Simulation summary

Within RPBE + defect scattering theory, interstitial N next to a vacancy of Si in NiSi2 in Fm-3m (in a hole beside the vacant site) (remark: not checked against measurements; the real crystal may never be dilute in its defects) is found to have a residual resistivity increase per at.% of defects, dilute limit of 31.5 μΩ cm per at.%.
Within RPBE + defect scattering theory, interstitial O next to a vacancy of Al in Al5W in P6322 (vacancy on the 6g Al site) (remark: not checked against measurements; only the initial slope, as a whole at.% may add far less) is found to have a Tr(Δρ0)/(3c) (c → 0) of 20.2 μΩ cm per at.%.